Computed values

Formula & Symmetry & Method & Result & experimental value \\
\hline
Ir$_2$In$_3$ & P-3m1 & r2SCAN & cell length a 4.509 Å; c-axis length 5.518 Å; theoretical density 12.46 g/cm³; average nearest-neighbor distance ⟨d$_{NN}$⟩ 2.725 Å; closest atom–atom distance 2.724 Å & - \\
Ta2AlC MAX phase & P63/mmc & PBEsol & cell length a 3.071 Å; c-axis length 13.86 Å & a = 3.07, c = 13.8 Å (MAX phase) \\